Sc2RhCu in Fm-3m, cubic by r²SCAN → imaginary part of the interband dielectric function at 0.5 eV 98, imaginary part of the interband dielectric function at 0.75 eV 28, imaginary part of the interband dielectric function at 1 eV 16, imaginary part of the interband dielectric function at 1.25 eV 11, imaginary part of the interband dielectric function at 1.5 eV 8.1, imaginary part of the interband dielectric function at 2 eV 8.8
Cs3Tm3PuS8 in R-3m, rhombohedral by r2SCAN+rVV10 shifted to the HSE06 gap → zero-frequency electronic refractive index 2.16, ε_inf 4.66, refractive index at 589 nm 2.39, Δn (long-wavelength limit) 0.161, birefringence at 589 nm 0.371, direct optical absorption onset E_onset at 1 μm⁻¹ 2.13 eV
Au3Zn5 in Cmmm by r²SCAN → real permittivity ε′ at 633 nm -23, imaginary part of the dielectric function at 633 nm 16
TiW3P4 in Pm, monoclinic by r²SCAN → plasma frequency ωp 3.04 eV, rms band velocity at the Fermi level 3.18 ×10⁵ m/s, ρλ 18.3 ×10⁻¹⁶ Ω m², ħω_p,min 2.55 eV, largest principal plasma frequency 3.36 eV, resistivity–mean free path product along the best axis 16.2 ×10⁻¹⁶ Ω m²
Nb4GaB2P in P-6m2, hexagonal by r²SCAN → imaginary part of the interband dielectric function at 3 eV 16, imaginary part of the interband dielectric function at 5 eV 13
MgPd2Te in P4/mmm, tetragonal by r²SCAN → average Bader charge of Mg 1.63 e, average Bader charge of Pd -0.63 e, average Bader charge of Te -0.37 e
ordered Sb2Te1.5Se1.5 in Cm, monoclinic by r2SCAN+rVV10 → 44 component of the elastic stiffness tensor in Voigt notation 32.7 GPa, 55 component of the elastic stiffness tensor in Voigt notation 19.3 GPa, 66 component of the elastic stiffness tensor in Voigt notation 15.7 GPa, 15 component of the elastic stiffness tensor in Voigt notation -1.8 GPa, 25 component of the elastic stiffness tensor in Voigt notation 8.7 GPa, 35 component of the elastic stiffness tensor in Voigt notation -11.2 GPa
ScCoBi in F-43m, cubic by r²SCAN → net spin moment 0.0 Bohr magnetons per atom
La4NiRh3 in Pmm2, orthorhombic by r²SCAN → nearest-neighbour Ni–Rh distance 2.70 Å, nearest-neighbour La–Rh distance 2.91 Å, nearest-neighbour La–Ni distance 2.96 Å
C28H26Si2 in P-1 by r2SCAN+rVV10 → 44 component of the elastic stiffness tensor in Voigt notation 2.8 GPa, 55 component of the elastic stiffness tensor in Voigt notation 8.9 GPa, 66 component of the elastic stiffness tensor in Voigt notation 6.7 GPa, 14 component of the elastic stiffness tensor in Voigt notation 0.6 GPa, 15 component of the elastic stiffness tensor in Voigt notation 2.4 GPa, 16 component of the elastic stiffness tensor in Voigt notation 4.7 GPa
LiBaAlF6 in P21/c by r²SCAN → Pugh's ratio B/G 1.79, compressional wave velocity 4.25 km/s, shear sound velocity 2.40 km/s, average sound velocity 2.67 km/s, characteristic Debye temperature Θ 340 K, amorphous limit of the lattice thermal conductivity 0.92 W/mK
InVCl4 in C2/c, monoclinic by r2SCAN+U+rVV10 → effective mass of electrons 2.90 m_e
Sc3CoZn2 in P4/mmm, tetragonal by r²SCAN → nearest-neighbour Sc–Co distance 2.75 Å, nearest-neighbour Sc–Zn distance 2.88 Å
weberite Na2NiInF7 by r2SCAN+U → distance to the convex hull 0.0 meV atom⁻¹, calculated density 4.19 g cm⁻³
Ti3CrC2As2 in P3m1, trigonal by r²SCAN → average Bader charge of Ti 1.61 e, average Bader charge of Cr 1.15 e, average Bader charge of C -1.89 e, average Bader charge of As -1.09 e
CuSnAs2 in I-42d by r²SCAN → principal EFG component Vzz at the Cu site 0.13 ×10²¹ V/m², Cu-site field-gradient asymmetry parameter 0.00, magnitude of CQ(Cu) 0.694 MHz, highest-frequency Cu NQR line 0.347 MHz, principal EFG component Vzz at the Sn site 0.53 ×10²¹ V/m², Sn-site field-gradient asymmetry parameter 0.00